Computed values

crystal; space group; case; functional; remark; result
chalcopyrite AuInS2; -; -; HSE06; -; "computed lowest direct bandgap 0.382 eV; directionally averaged hole effective mass (harmonic mean) 0.169 m_0"
Ca3Se2Te; P-3m1; at 3 GPa; r2SCAN; -; dilatation ΔV/V -5.481 %
MgVAsO2F8; Cm; on the lattice of MgNbVO2F8; SCAN; -; computed lowest direct bandgap 2.342 eV
BaMg2H6; P4/mmm; -; PBEsol; -; static dielectric constant ε_0 9.4
Hf2ZrMoC4; Pmmm; -; r2SCAN; doubtful: the average over energy may be far from the value at the Fermi level itself, and can even change the other way; N(E) within ~0.2 eV of E_F 0.352 states/eV per atom
InAl2B2As5; R3m; +3.38% shear strain between [11-20] and [0001]; r2SCAN; without LO-TO splitting; highest optical phonon frequency at Γ 621 1/cm
Zn2CdAl2; I4/mmm; on the lattice of Zn2InAl2; r2SCAN; -; ρλ figure of merit for c-axis transport 9.218 10⁻¹⁶ Ω m²
FrCs2I3Cl6; C2/m; -; HSE06; -; computed band-gap energy 3.34 eV